Calculated properties

crystal  system  functional  energy of the lowest empty d state above the CBM (G0W0 on r2SCAN+U, with SOC) [eV]
tetragonal spinel copper chromite  start: r²SCAN+U  spin-polarised G0W0 from r2SCAN+U (with r2SCAN+U's spin-orbit coupling added)  0.00